Crystal & System & Theory & Remark & Result \\
\hline
dissociation of adsorbed Si$_3$H$_8$ into adsorbed SiH$_3$SiHSiH$_3$ and H on I-covered, Si-terminated tetragonal MoSi$_2$(112) (5.6 I nm⁻²) & slab cell with a surface area of 1.24 nm² & harmonic transition-state theory on RPBE//rev-vdW-DF2 & the surface itself rearranges; the layer rearranges into a higher form than its reference, and a lower one may exist; the barrier may be far too high, as the path may not begin at the reactant's lowest pose; the search may have missed a lower arrangement of the layer & 300 °C reverse rate constant per site at unit coverages, log10(k/s⁻¹) 2.5 \\
the reaction SiH2I2* → SiHI2* + H* on Ni/Si-terminated NiSi(111) precovered with 8.6 CO per nm² & 1.16 nm² cell & harmonic transition-state theory on optB88-vdW//rev-vdW-DF2 & the same calculation in rev-vdW-DF2 missed its lab check on clean surfaces' barriers; the surface itself rearranges; the layer rearranges into a higher form than its reference, and a lower one may exist; the barrier may be too low, as DFT didn't follow the whole path & 300 °C reverse rate constant per site at unit coverages, log10(k/s⁻¹) -0.9; base-10 logarithm of the reaction probability per incident gas molecule at 300 °C, if not blocked by the layer -16.8 \\
the reaction HCN* → CH* + N* on Sc/Si-terminated ScSi(010) (axes c < a < b) & - & harmonic transition-state theory on rev-vdW-DF2 & this method missed its lab check on barriers; a lower minimum than the products' lies just after the saddle & 300 °C reverse rate constant per site at unit coverages, log10(k/s⁻¹) 3.5 \\
the reaction Si2H6* → 2 SiH3* on Si-terminated PtSi(011) (axes b < a < c) precovered with 17.7 Pt per nm² & 1.58 nm² cell & harmonic transition-state theory on RPBE//rev-vdW-DF2 & a bond is so stretched that an adsorbate may be little more than its pieces; only an estimate, as no saddle converged; may be too fast, as any rise to the separated fragments isn't counted; a reactant or product has no intact minimum & 300 °C reverse rate constant per site at unit coverages, log10(k/s⁻¹) -14.6 \\
Langmuir–Hinshelwood step H$_2$* + F* → HF* + H* on the (211) surface of Ir precovered with 14.6 F per nm² & slab cell with a surface area of 1.09 nm² & harmonic transition-state theory on optB88-vdW//rev-vdW-DF2 & the same calculation in rev-vdW-DF2 missed its lab check on clean surfaces' barriers; an adsorbed state may be short-lived; the layer rearranges into a lower form than its reference; the layer has a lower arrangement that the search missed; the layer rearranges into a higher form than its reference, and a lower one may exist & 300 °C reverse rate constant per site at unit coverages, log10(k/s⁻¹) -2.1 \\
the reaction AlH(CH3)2* → AlH(CH3)* + CH3* on Al/Sc-terminated Al3Sc(111) precovered with 10.3 Sc per nm² & 1.16 nm² cell & harmonic transition-state theory on RPBE//rev-vdW-DF2 & an adsorbed state may be short-lived; the program warned about an electronic state; further bonds break past the saddle & 300 °C reverse rate constant per site at unit coverages, log10(k/s⁻¹) 10.2 \\
reaction HfCp2N* → HfCp2* + N* on Hf/N-terminated HfN(100) & - & harmonic transition-state theory on r2SCAN+rVV10//rev-vdW-DF2 & the same calculation in rev-vdW-DF2 missed its lab check on barriers; the barrier may be far too high, as the path may not begin at the reactant's lowest pose & 300 °C reverse rate constant per site at unit coverages, log10(k/s⁻¹) 7.7 \\
the reaction cyclo[CH(SiI2)CHCHCHCH]* → cyclo[CH(SiI)CHCHCHCH]* + I* on Co/Si-terminated CoSi2(110) & - & harmonic transition-state theory on RPBE//rev-vdW-DF2 & no saddle, as the path falls straight to the products & 300 °C reverse rate constant per site at unit coverages, log10(k/s⁻¹) 10.4 \\
the reaction H2* → 2 H* on Mo(321) precovered with 6.3 I per nm² & 1.11 nm² cell & harmonic transition-state theory on RPBE//rev-vdW-DF2 & getting through the layer probably has a higher barrier; the saddle is mainly another motion than the bond's breaking & 300 °C reverse rate constant per site at unit coverages, log10(k/s⁻¹) 3.0; base-10 logarithm of the reaction probability per incident gas molecule at 300 °C, if not blocked by the layer -4.5 \\
reaction NH* → H* + N* on Al/Co-terminated CoAl(110) precovered with 6.6 Al(CH3) per nm² & slab cell with a surface area of 0.91 nm² & harmonic transition-state theory on rev-vdW-DF2 & this method missed its lab check on clean surfaces' barriers; the barrier may be too high, as the path starts above the reactants' lowest state; the layer rearranges into a higher form than its reference, and a lower one may exist & 300 °C reverse rate constant per site at unit coverages, log10(k/s⁻¹) 0.2 \\
Si$_2$H$_6$* → 2 SiH$_3$* on Si-terminated Mo$_3$Si(110) with 8.9 nm⁻² of preadsorbed Si & slab cell with a surface area of 1.35 nm² & harmonic transition-state theory on RPBE//rev-vdW-DF2 & - & 300 °C reverse rate constant per site at unit coverages, log10(k/s⁻¹) -5.4; log10 of the fraction of gas-phase collisions with the surface that lead to reaction at 300 °C -13.0 \\
the reaction Si2H6* → SiH3SiH2* + H* on Si-terminated TaSi2(10-12) precovered with 7.9 Br per nm² & 1.53 nm² cell & harmonic transition-state theory on RPBE//rev-vdW-DF2 & the surface itself rearranges; an adsorbed state may be short-lived; the layer has a lower arrangement that the search missed; the saddle has no imaginary mode on a rigid slab; the layer rearranges into a higher form than its reference, and a lower one may exist; may include a further rebuilding of the surface; DFT didn't follow the whole path & 300 °C reverse rate constant per site at unit coverages, log10(k/s⁻¹) 7.5 \\
SiCl$_2$(CH$_3$)$_2$* → SiCl$_2$CH$_3$* + CH$_3$* on Ni(111) & - & harmonic transition-state theory on RPBE//rev-vdW-DF2 & only an estimate, as no saddle converged; further bonds break past the saddle & 300 °C reverse rate constant per site at unit coverages, log10(k/s⁻¹) 0.0; log10 of the fraction of gas-phase collisions with the surface that lead to reaction at 300 °C -20.4 \\
reaction Ru(CH3CH)Cp(CO)2* → RuCp(CO)2* + CH3CH* on Ru(10-11) & - & harmonic transition-state theory on rev-vdW-DF2 & this method missed its lab check on barriers; a lower path, on which other bonds change too, may exist & 300 °C reverse rate constant per site at unit coverages, log10(k/s⁻¹) 6.4 \\
the reaction Ni(tmeda)Cl* + Al(CH3)3Cl* → Ni(tmeda)(CH3)Cl* + Al(CH3)2Cl* on Al/Ni-terminated NiAl(110) & tmeda: tetramethylethylenediamine & harmonic transition-state theory on optB88-vdW//rev-vdW-DF2 & the same calculation in rev-vdW-DF2 missed its lab check on barriers; a bond is so stretched that an adsorbate may be little more than its pieces; only an estimate, as no saddle converged; further bonds break past the saddle & 300 °C reverse rate constant per site at unit coverages, log10(k/s⁻¹) 5.9 \\
Si$_2$H$_6$* → 2SiH$_3$* step on Si-terminated NbSi$_2$(10-12) + 6.5 Br/nm² & slab cell with a surface area of 1.53 nm² & harmonic transition-state theory on optB88-vdW//rev-vdW-DF2 & the same calculation in rev-vdW-DF2 missed its lab check on clean surfaces' barriers; the surface itself rearranges; the layer rearranges into a higher form than its reference, and a lower one may exist; only an estimate, as no saddle converged & 300 °C reverse rate constant per site at unit coverages, log10(k/s⁻¹) -2.2; base-10 logarithm of the reaction probability per incident gas molecule at 300 °C, if not blocked by the layer -16.8 \\